First-principles data

| compound | case | theory | remark | result |
|---|---|---|---|---|
| pristine Co(0001) | full inhibitor layer of butylphosphonic acid (bound by BuPO3H2 → PC4H10O3* + ½ H2), 1.47 nm² supercell, coverage of 5.4 molecules/nm² | r2SCAN+rVV10 | - | work function 3.54 eV |
| pristine Ru(0001) | full inhibitor layer of iodoethane (bound by EtI → C2H4* + I* + ½ H2), 1.57 nm² supercell, coverage of 2.5 molecules/nm² | r2SCAN+rVV10 | the first product reacted further | work function 3.94 eV |
| atomic fluorine adsorbed as a layer on Mo(111) | in-plane cell area 1.2 nm² | rev-vdW-DF2 | - | work function (8.3 per nm²) 6.28 eV; mean Bader charge per adsorbate (8.3 per nm²) -0.65 e; work function (11.6 per nm²) 6.57 eV; mean Bader charge per adsorbate (11.6 per nm²) -0.63 e; work function (14.1 per nm²) 6.99 eV; mean Bader charge per adsorbate (14.1 per nm²) -0.62 e |
| one Au atom on free-standing graphene with a single C vacancy, at 2% biaxial tension | where it lands, in a periodic sheet of 71 atoms | r2SCAN+rVV10 | - | work function (on the atom's side) 4.21 eV |